Simulation summary

1. orthorhombic PbBr<sub>2</sub>(100) with an orthorhombic BeSiN<sub>2</sub>(010) overlayer: r2SCAN+rVV10 with HSE06 band edges (remark: this method missed its lab check) conduction band offset E<sub>c</sub>(film) − E<sub>c</sub>(substrate) 2.90 eV